Within PBE0@PBE, the (100) surface of Ge4S3Se5 [C2] (film thickness 15.3 Å) is found to have an ionisation energy of 6.76 eV.
A (110)-oriented slab of Na2HgO2 (~7 Å thick, outermost Hg replaced by Pb) was studied in HSE, where its ionisation energy equals 5.14 eV.